Within r2SCAN + spin-orbit coupling, hole transport in strontium palladium zirconium oxide Sr2PdZrO6 (#14) (remark: The undoped crystal's own electrons and holes change the coefficient by 10 μV/K or more up to 10¹⁸ per cm³ at 900 K, and the second set's often at heavier doping and lower temperature too. Those values hang on the gap, and on giving electrons and holes the same relaxation time. r2SCAN usually makes a gap too narrow. HSE06 gives these bands a gap of 2.92 eV) is found to have a thermopower at 900 K for a doping level of 1e+18 cm⁻³ of 840 uV/K, a thermopower at 900 K for a doping level of 1e+19 cm⁻³ of 669 uV/K, a thermopower at 900 K for a doping level of 1e+20 cm⁻³ of 471 uV/K and a thermopower at 900 K for a doping level of 1e+21 cm⁻³ of 272 uV/K.